{"compound": "Sc₅Bi₄Te(1 1 0) surface", "space_group": "I4/m", "system": "d_slab = 13.2 Å", "method": "N12", "work function [eV]": 3.5}
{"compound": "Pd₆Sn₂Si(101̄0) surface", "space_group": "P6̄2m", "system": "d_slab = 12.0 Å", "method": "r2SCAN", "mean distance to the nearest neighbour [Å]": 2.532, "distance between the film's outermost nuclei [Å]": 10.18, "shortest distance between two atoms [Å]": 2.401}
{"compound": "TaZn₈(1 0 0) surface", "space_group": "I4/mmm", "system": "d_slab = 12.3 Å", "method": "PBEsol", "work function [eV]": 4.3}
{"compound": "KNaGe₂As₂(112̄0) surface", "space_group": "P3m1", "system": "d_slab = 7.6 Å", "method": "PBEsol+D3(BJ)", "computed band gap [eV]": 0.5}
{"compound": "MgHg₄STe₄(1 0 0) surface", "space_group": "I4̄m2", "system": "d_slab = 6.8 Å", "method": "PBEsol", "surface energy [J/m²]": 0.2}
{"compound": "Sc₃NbO", "space_group": "Pm3̄m", "system": "Nb_Sc⁰, 40-atom simulation cell", "method": "PBEsol", "density of states within about 0.4 eV of the Fermi level [states/eV per atom]": 0.974}
{"compound": "FePd₂Zn(1 1 0) surface", "space_group": "P4/mmm", "system": "d_slab = 5.9 Å", "method": "HSE12s", "remark": "doubtful: it includes the strain energy of another functional's geometry", "surface energy [J/m²]": 1.3}
{"compound": "In₃Al₂N₂P₃(112̄0) surface", "space_group": "R3m", "system": "d_slab = 7.6 Å", "method": "r2SCAN", "ionization potential [eV]": 5.6}
{"compound": "Sr₂TaO₄", "space_group": "I4/mmm", "method": "PBEsol", "lattice constant a [Å]": 3.995, "lattice constant c [Å]": 12.57}
{"compound": "MnRh₂Al", "space_group": "Fm3̄m", "method": "PBEsol", "density of states within about 0.4 eV of the Fermi level [states/eV per atom]": 0.572, "spin polarisation near the Fermi level [%]": 79.19, "largest spin moment on one atom [μB]": 3.351, "magnetocrystalline anisotropy (positive for an easy axis) [meV/atom]": 0.000, "magnetocrystalline anisotropy per volume (positive for an easy axis) [MJ/m³]": 0.000, "orbital moment of the most magnetic element [μB]": 0.029}
{"compound": "FeRhPdZn(1 1 0) surface", "space_group": "F4̄3m", "system": "d_slab = 8.4 Å", "method": "HSE06", "density of states within about 0.2 eV of the Fermi level [states/eV per atom]": 0.193, "largest spin moment on one atom [μB]": 3.704}
{"compound": "ScIrGa", "space_group": "Pnma", "system": "(100) surface, 12.6 Å film", "method": "PBEsol", "surface energy [J/m²]": 1.6}
{"compound": "Ba₄AsSe₂(0 1 0) surface", "space_group": "Cmcm", "system": "d_slab = 15.1 Å", "method": "LDA", "remark": "doubtful: it includes the strain energy of another functional's geometry", "surface energy [J/m²]": 0.7}
{"compound": "HfPo(101̄0) surface", "space_group": "P6₃/mmc", "system": "d_slab = 9.6 Å", "method": "r2SCAN", "surface energy [J/m²]": 0.4}
{"compound": "IrNi₅PtAg", "space_group": "I2₁2₁2₁", "method": "PBEsol", "remark": "doubtful", "net magnetic moment [μB per atom]": 0.2}
{"compound": "Zr2S", "space_group": "P-3m1", "system": "Se substituting for S, 1 in 9", "method": "LDA", "density of states within about 0.4 eV of the Fermi level [states/eV per atom]": 0.524}
{"compound": "NiSe (nickel selenide)", "space_group": "P3̄m1", "system": "freestanding sheet, 1L", "method": "r2SCAN", "work function [eV]": 4.9}
{"compound": "Ga₂PAs(1 1 0) surface", "space_group": "Pca2₁", "system": "d_slab = 9.6 Å", "method": "TASK", "ionization potential [eV]": 5.0}
{"compound": "Ti₂TaNbC₄", "space_group": "P4mm", "method": "r2SCAN+SOC", "density of states within about 0.4 eV of the Fermi level [states/eV per atom]": 0.264}
{"compound": "InAlB4N6", "space_group": "P3m1", "system": "Pb substituting for Al, 1 in 4", "method": "PBEsol", "remark": "doubtful", "net spin moment of the cell [μB]": 0.135, "largest spin moment on one atom [μB]": 0.062}
{"compound": "Mg₂CeNi₉", "space_group": "R3̄m", "system": "Fe_Ni (site 1 of 3), on 1 of 36 sublattice sites", "method": "PBEsol", "remark": "doubtful", "net spin moment of the cell [μB]": 7.693}
{"compound": "Ba₄Au₂S₄BrCl", "space_group": "P2/m", "method": "AM05", "remark": "doubtful: the cells may differ in a second way, such as a distortion that only some of them made, so their differences needn't come from the stated change", "hole mass (harmonic mean over directions) [m_e]": 1.086}
{"compound": "NbAu", "space_group": "Cmme", "system": "W substituting for Nb, 1 in 16", "method": "r2SCAN", "density of states within about 0.4 eV of the Fermi level [states/eV per atom]": 0.603}
{"compound": "galena (lead(II) sulfide)", "space_group": "Fm3̄m", "system": "Rh_Pb, on 1 of 16 sublattice sites", "method": "HSE06", "remark": "doubtful", "net spin moment of the cell [μB]": 1, "largest spin moment on one atom [μB]": 0.537}
{"compound": "CuCo₂Te₄", "space_group": "I4₁/amd", "system": "Br_Te, on 1 of 16 sublattice sites", "method": "HSE06", "density of states within about 0.4 eV of the Fermi level [states/eV per atom]": 0.212}
{"compound": "SiS₂ (silicon disulfide)", "space_group": "P2₁/c", "method": "PET-MAD-S 1.6+D3(BJ) (machine-learned potential)", "formation energy [eV per atom]": -0.8, "measured": "SiS2 (Ibam): formation enthalpy = -0.8658 eV/atom (298 K)"}
{"compound": "TiHfNbC₃", "space_group": "I4mm", "method": "rev-vdW-DF2", "density of states within about 0.2 eV of the Fermi level [states/eV per atom]": 0.265}
{"compound": "HfNiSi2", "space_group": "P4/nmm", "system": "(100) surface, 14.6 Å film", "method": "PBEsol", "surface energy [J/m²]": 2.2}
{"compound": "TiNi3Si4", "space_group": "Pm", "system": "neutral Ti interstitial, 32-atom cell, from the pure elements", "method": "PET-OMat-S (machine-learned potential)", "remark": "doubtful: a label or description may not fit the structure that was computed", "formation energy [eV]": -0.6}
{"compound": "In₄GaAl₂As₇", "space_group": "P1", "system": "Al_As⁰ (site 7 of 7), 28-atom simulation cell", "method": "vdW-DF-C09", "remark": "doubtful", "net spin moment of the cell [μB]": 0.230, "largest spin moment on one atom [μB]": 0.050}
{"compound": "LiSrAs(0 1 0) surface", "space_group": "Pnma", "system": "d_slab = 4.5 Å", "method": "r2SCAN+rVV10", "computed band gap [eV]": 0.8}
{"compound": "Zn₃S₂Se", "space_group": "P4̄m2", "system": "Bi_Se, on 1 of 8 sublattice sites", "method": "r2SCAN", "lattice constant a [Å]": 3.876, "lattice constant c [Å]": 16.66, "mean distance from the doped site to its 4 nearest neighbours [Å]": 2.617, "change in volume per atom [%]": 1.331}